Q: What does ωB97X-D3(BJ) give for gaseous HfCl3(OAc)⁻ (doublet, anion of: (acetato)trichlorohafnium)?
A: The Hirshfeld charge on the Hf atom is 0.39 e, the Hirshfeld charge on each Cl atom is -0.34 e, the Hirshfeld charge on the acetato ligand is -0.36 e, the Hirshfeld spin population on the Hf atom is 0.89, the lowest Hirshfeld spin population on one Cl atom is 0.01 and the highest Hirshfeld spin population on one Cl atom is 0.02.

Task: estimate the GGA-PBEsol result for wz-AlN:Sr,Hf with 4.17% Sr and 4.17% Hf as percentages of all cation sites (fully relaxed, single Al44Sr2Hf2N48 SQS) (remark: the same calculation in r2SCAN+rVV10 missed its lab check).
Answer: optical permittivity perpendicular to c 4.84 and optical permittivity along c 5.07

Task: estimate the GGA-PBEsol result for Ni diffusion along the Σ5 (001) twist grain boundary in fcc Cu (remark: the same calculation in r2SCAN missed its lab check).
Answer: energy of the substitutional Ni above the most stable state of Ni there 0.00 eV and energy of the pair of substitutional Ni and a vacancy on Cu sites above the most stable state of Ni there 0.69 eV

Q: What does optB88-vdW//rev-vdW-DF2 give for the reaction Mo((CH3)3CN)2(HN(CH3)2)(N(CH3)2)N* → Mo((CH3)3CN)2(N(CH3)2)N* + HN(CH3)2* on Mo/N-terminated β-Mo2N(001) (remark: the same calculation in rev-vdW-DF2 missed its lab check; only an estimate, as no saddle converged; the top lies below the separated reactants or products)?
A: The activation barrier from the adsorbed reactant is -0.06 eV.

Q: What does r2SCAN+rVV10 give for a 3-atom Ta cluster on monolayer WSe2 (unreacted with the surface) (remark: this method missed its lab check)?
A: The energy of the heaped or upright form less the flat-lying form is 0.82 eV.

Q: What does HSE06//r2SCAN+rVV10 give for the removal of one surface atom as SiF(g) on Si(100) 2×1 with both atoms of every dimer bearing one H, and F in place of 3.4 H per nm² (lateral cell area of 1.18 nm²) (remark: not checked against measurements; an upper bound)?
A: The removal energy (at the easiest site found, with any ligands taken from the surface) is 6.16 eV.

Q: What does HSE06 on r2SCAN+rVV10 geometries give for the noncentrosymmetric orthorhombic Pca2₁ polymorph of ZrO2 ((001) film, +1% biaxial strain, lowest-barrier unconstrained switching path found, 32 f.u.)?
A: The calculated band gap (at the transition state) is 5.54 eV.

Q: What does r2SCAN+rVV10//rev-vdW-DF2 give for Al(N(CH3)2)(CH3)2 adsorbed on Mo(110) (remark: the same calculation in rev-vdW-DF2 missed its lab check; some starts fell apart, so it may be short-lived)?
A: The adsorption energy (negative if bound) is -2.76 eV and the formation energy (against Al(s), CH4(g), NH3(g) and H2(g)) is 0.45 eV.